PBEsol run on Cd₅HgS₆ (space group P3m1), neutral S-site vacancy (site 2 of 6), 36-atom supercell finished: average outward movement of the atoms coordinating the defect site = -0.417 Å, largest displacement magnitude among host-lattice atoms = 0.684 Å
PBE+D3(BJ) run on NbWS₂Te₂ (space group P6̄m2), neutral W-site vacancy, 24-atom supercell finished: average outward movement of the atoms coordinating the defect site = -0.102 Å, largest displacement magnitude among host-lattice atoms = 0.102 Å
PBEsol run on FePO3 (space group R3m), neutral P vacancy, 40-atom cell finished: average outward movement of the atoms coordinating the defect site = 0.188 Å, largest displacement magnitude among host-lattice atoms = 0.566 Å
PBEsol run on Li₂BaTa₂O₇ (space group I4/mmm), neutral Ta-site vacancy, 24-atom supercell finished: average outward movement of the atoms coordinating the defect site = 0.091 Å, largest displacement magnitude among host-lattice atoms = 0.240 Å
PBE run on LaAuAl₃ (space group I4mm), neutral La-site vacancy, 25-atom supercell finished: average outward movement of the atoms coordinating the defect site = -0.008 Å, largest displacement magnitude among host-lattice atoms = 0.102 Å
rVV10 run on Mo2S2SeTe (space group P3m1), neutral S-on-Se antisite, 24-atom cell finished: average outward movement of the atoms coordinating the defect site = -0.027 Å, largest displacement magnitude among host-lattice atoms = 0.027 Å
rVV10 run on WMoSSe3 (space group P3m1), neutral S vacancy, 24-atom cell finished: average outward movement of the atoms coordinating the defect site = -0.019 Å, largest displacement magnitude among host-lattice atoms = 0.057 Å
PBE run on NiS (space group P3̄m1), neutral S antisite on the Ni site, 36-atom supercell finished: average outward movement of the atoms coordinating the defect site = 0.068 Å, largest displacement magnitude among host-lattice atoms = 0.094 Å
PBEsol run on Ba₂NbTiO₆ (space group P4/mmm), neutral O-site vacancy (next to 1 Nb and 1 Ti), 30-atom supercell finished: average outward movement of the atoms coordinating the defect site = 0.057 Å, largest displacement magnitude among host-lattice atoms = 0.069 Å
PBEsol run on InAs (space group P3m1), neutral As-on-In antisite, 36-atom cell finished: average outward movement of the atoms coordinating the defect site = -0.029 Å, largest displacement magnitude among host-lattice atoms = 0.044 Å
PBEsol run on SrTiO₃ (space group Amm2), neutral O-site vacancy (site 1 of 2), 40-atom supercell finished: average outward movement of the atoms coordinating the defect site = 0.091 Å, largest displacement magnitude among host-lattice atoms = 0.275 Å
PBE run on SnSi3O8 (space group C2), neutral O vacancy (site 3 of 4), 24-atom cell finished: average outward movement of the atoms coordinating the defect site = -0.334 Å, largest displacement magnitude among host-lattice atoms = 0.599 Å
PBEsol run on Ba₃Hf₂TiO₉ (space group P3̄m1), neutral Ba-site vacancy (site 1 of 2), 30-atom supercell finished: average outward movement of the atoms coordinating the defect site = 0.033 Å, largest displacement magnitude among host-lattice atoms = 0.098 Å
PBE run on CdZnSeTe (space group P3m1), neutral Cd antisite on the Te site, 36-atom supercell finished: average outward movement of the atoms coordinating the defect site = 0.092 Å, largest displacement magnitude among host-lattice atoms = 0.137 Å
r2SCAN run on Al₆PAs₅ (space group Pm), neutral Al-site vacancy (site 2 of 6), 24-atom supercell finished: average outward movement of the atoms coordinating the defect site = 0.023 Å, largest displacement magnitude among host-lattice atoms = 0.244 Å
PBEsol run on NaCl-type SnSe, neutral Se-site vacancy, 32-atom supercell finished: average outward movement of the atoms coordinating the defect site = -0.178 Å, largest displacement magnitude among host-lattice atoms = 0.404 Å
PBE run on zinc-blende GaAs (space group F-43m), neutral Ga-on-As antisite, 54-atom cell finished: average outward movement of the atoms coordinating the defect site = -0.011 Å, largest displacement magnitude among host-lattice atoms = 0.011 Å
PBEsol run on Ba₃TaTi₂O₉ (space group Cmmm), neutral Ti-site vacancy, 30-atom supercell finished: average outward movement of the atoms coordinating the defect site = 0.177 Å, largest displacement magnitude among host-lattice atoms = 0.220 Å
r2SCAN run on WC-type MoC, neutral C-site vacancy, 36-atom supercell finished: average outward movement of the atoms coordinating the defect site = 0.020 Å, largest displacement magnitude among host-lattice atoms = 0.032 Å
PBE run on BaSrNb₂O₆ (space group P4/mmm), neutral O-site vacancy (6-fold site), 30-atom supercell finished: average outward movement of the atoms coordinating the defect site = -0.018 Å, largest displacement magnitude among host-lattice atoms = 0.067 Å
r2SCAN run on TaWN₂ (space group Pmm2), neutral N-site vacancy (next to 4 Ta and 2 W), 32-atom supercell finished: average outward movement of the atoms coordinating the defect site = -0.018 Å, largest displacement magnitude among host-lattice atoms = 0.023 Å
PBEsol run on Co₂NiRuSi₈ (space group Fmmm), neutral Co antisite on the Si site, 24-atom supercell finished: average outward movement of the atoms coordinating the defect site = -0.013 Å, largest displacement magnitude among host-lattice atoms = 0.115 Å
r2SCAN run on fluorite-type Al2Cu (space group Fm-3m), neutral Cu vacancy, 48-atom cell finished: average outward movement of the atoms coordinating the defect site = -0.029 Å, largest displacement magnitude among host-lattice atoms = 0.030 Å
PBE run on rock-salt PbSe (space group Fm3̄m), neutral Se-site vacancy, 32-atom supercell finished: average outward movement of the atoms coordinating the defect site = -0.064 Å, largest displacement magnitude among host-lattice atoms = 0.064 Å
PBEsol run on CsGaTe₂ (space group C2/c), neutral Cs-site vacancy (10-fold site), 32-atom supercell finished: average outward movement of the atoms coordinating the defect site = -0.001 Å, largest displacement magnitude among host-lattice atoms = 0.084 Å
PBEsol run on SiGe (space group Pmma), neutral Ge-site vacancy, 32-atom supercell finished: average outward movement of the atoms coordinating the defect site = -0.355 Å, largest displacement magnitude among host-lattice atoms = 0.474 Å
PBE run on Li₅TiP₃ (space group P1̄), neutral Li-site vacancy (site 2 of 3), 36-atom supercell finished: average outward movement of the atoms coordinating the defect site = -0.046 Å, largest displacement magnitude among host-lattice atoms = 0.282 Å
PBEsol run on Li11Mg (space group P-6m2), neutral Li vacancy (site 2 of 6), 48-atom cell finished: average outward movement of the atoms coordinating the defect site = 0.017 Å, largest displacement magnitude among host-lattice atoms = 0.951 Å
PBE run on In₃GaN₄ (space group P3m1), neutral N-site vacancy (site 3 of 4), 32-atom supercell finished: average outward movement of the atoms coordinating the defect site = -0.055 Å, largest displacement magnitude among host-lattice atoms = 0.070 Å
PBE run on Fe₂Pt₃Ni₃ (space group P4̄m2), neutral Fe-site vacancy (next to 4 Ni and 8 Pt), 32-atom supercell finished: average outward movement of the atoms coordinating the defect site = -0.009 Å, largest displacement magnitude among host-lattice atoms = 0.033 Å
PBEsol run on Ge3Si3N8 (space group Pm), neutral Ge vacancy (site 1 of 3), 28-atom cell finished: average outward movement of the atoms coordinating the defect site = 0.085 Å, largest displacement magnitude among host-lattice atoms = 0.138 Å
PBEsol run on Li₂TaNbO₆ (space group R3), neutral Nb-site vacancy, 40-atom supercell finished: average outward movement of the atoms coordinating the defect site = 0.277 Å, largest displacement magnitude among host-lattice atoms = 0.666 Å